Compound; Space group; System; Theory; Mean distance to the closest neighbouring atom [Å]; Slab thickness between the outermost nuclei [Å]; Shortest interatomic distance d_min [Å]
HfZr3O8; Immm; (001) surface, 6.9 Å film; PBE; 2.006; 6.385; 1.927
Mg3F2Br4; I4/mmm; (100) surface, 15.4 Å film; PBEsol; 2.261; 15.53; 1.867